Calculated properties

Mg2La2Pd (I4/mmm) by BEEF-vdW (remark: doubtful) -> density of states within about 0.2 eV of the Fermi level 0.921 states/eV per atom
InLaSc (P4/nmm) by DFT-PBEsol -> density of states within about 0.2 eV of the Fermi level 1.698 states/eV per atom, shear modulus (Hill average) 7.93 GPa, Young's modulus (Hill average) 22.64 GPa, elastic constant C11 64.60 GPa, elastic constant C12 38.72 GPa, elastic constant C13 49.00 GPa
GaNb₆Pt (Pm3̄), lattice fixed to that of Mo₆PtGa by DFT-HSE06 -> density of states within about 0.2 eV of the Fermi level 1.041 states/eV per atom
SrAgGa2Sn (Imm2) by DFT-PBEsol -> density of states within about 0.2 eV of the Fermi level 0.320 states/eV per atom, Drude plasma energy (mean over directions) 4.954 eV, resistivity times mean free path, ρλ (mean over directions) 16.96 10⁻¹⁶ Ω m²
Ba2CaRuS6 (I4/m) by PBEsol+SOC -> density of states within about 0.2 eV of the Fermi level 0.441 states/eV per atom
CuScZn₂ (Fm3̄m) by DFT-r2SCAN -> density of states within about 0.2 eV of the Fermi level 0.351 states/eV per atom, mean Fermi velocity 5.899 10⁵ m/s, Drude plasma energy (mean over directions) 4.846 eV, resistivity times mean free path, ρλ (mean over directions) 13.57 10⁻¹⁶ Ω m²
NbSi4C5 (P3m1) by DFT-PBEsol -> density of states within about 0.2 eV of the Fermi level 0.326 states/eV per atom
PtAl4Sn (P4/mmm), on the lattice of PtAl4Ge by DFT-PBEsol -> density of states within about 0.2 eV of the Fermi level 0.220 states/eV per atom, Drude plasma energy (mean over directions) 4.396 eV, Drude plasma energy (in the basal plane) 4.425 eV, Drude plasma energy (along c) 4.338 eV, resistivity times mean free path, ρλ (mean over directions) 22.25 10⁻¹⁶ Ω m², resistivity times mean free path, ρλ (in the basal plane) 22.34 10⁻¹⁶ Ω m²